Calculations on Sr3STe2 in C2/m with GGA-PBEsol yield a static relative permittivity of 12.0.
Calculations on ZnSe (uniaxial [001] strain of +3%) with SOGGA (remark: doubtful) yield a static relative permittivity of 10.3. In the lab, unstrained ZnSe (F-43m) shows a static permittivity of 9.2 (300 K).
Calculations on GaRbPH in P63mc, no. 186 (with the lattice vectors of RbAlPH) with r²SCAN yield a static relative permittivity of 8.8.
Calculations on langasite-type Ca3Ga3Si2TaO14 with r2SCAN+D3(BJ) yield a static relative permittivity of 24.0. When it is measured, the static permittivity is 16.5 (langasite type, single crystal, along a, 298 K).